Simulation summary

Co in place of one Ru atom in the top plane of the Ru(0001) surface / rev-vdW-DF2 (remark: this method missed its lab check on pure metals) / formation energy of substitutional Co with respect to elemental solid Ru and ferromagnetic bulk Co 0.17 eV
gas-phase ion-pair formation e⁻ + Hf(NMe2)2(OH) → Hf(NMe2)2⁺ + OH⁻ + e⁻ / ωB97M-V//ωB97X-D3(BJ) (remark: not checked against measurements) / thermochemical threshold at 0 K 9.53 eV
the gas-phase dissociative electron attachment e⁻ + GeMe3(OSiH3) → GeMe3⁻ + SiH3O / B2GP-PLYP-D3(BJ)//ωB97X-D3(BJ) (remark: not checked against measurements) / thermochemical threshold at 0 K 3.76 eV
substrate-free alpha-Ga2O3 film (R-3c corundum) with (11-20) orientation and 4 layers of cations, 5.0 x 5.0 x 13.4 Å reference cell for hkl, uncovered surfaces / r2SCAN on r2SCAN+rVV10 geometries (remark: not checked against measurements; it may have no barrier to the lower form; only metastable) / surface energy σ (mean of both faces) 1.66 J m-2 / energy relative to the bulk β (C2/m) phase 528.7 meV per cation / abs. face-to-face vacuum-level offset 0.28 eV
phi-AgIn2 in I4/mcm, averaged over orientations, single crystal with fully diffuse surfaces / r2SCAN + a Boltzmann size-effect model (remark: not checked against measurements; its bulk resistivity comes from a calculation that missed its lab check) / line resistivity at 295 K (5 nm CD, aspect ratio 1) 31.9 μΩ cm / line resistivity at 295 K (10 nm CD, aspect ratio 1) 22.2 μΩ cm / line resistivity at 295 K (20 nm CD, aspect ratio 1) 17.3 μΩ cm / line resistivity at 295 K (50 nm CD, aspect ratio 1) 14.6 μΩ cm
reaction Ti(CH3CH(CH3)O)3(NH2)* + H* → Ti(CH3CH(CH3)O)2(NH2)* + CH3CH(CH3)OH* on N/Ti-terminated TiN(100) / harmonic transition-state theory on rev-vdW-DF2 (remark: this method missed its lab check on barriers; the saddle is only one stage's, and another may be higher; DFT didn't follow the whole path) / log10 of the forward rate constant in s⁻¹ at 200 °C, per site at unit coverages -6.9 / log10 of the forward rate constant in s⁻¹ at 300 °C, per site at unit coverages -3.2 / log10 of the forward rate constant in s⁻¹ at 400 °C, per site at unit coverages -0.6 / log10 of the backward rate constant in site⁻¹ s⁻¹ at 300 °C and unit coverages 10.0
surface decomposition of COH* to CO* + H* on the Si termination of Mo5Si3(110) / RPBE//rev-vdW-DF2 (remark: not checked against measurements) / ΔEr (each adsorbed species calculated separately) -0.84 eV
RhSi in Pnma, off-center N on Si's site / LAK + defect scattering theory (remark: not checked against measurements; only the initial slope, as a whole at.% may add far less) / orientationally averaged specific residual resistivity (dilute limit) 176 μΩ cm per at.%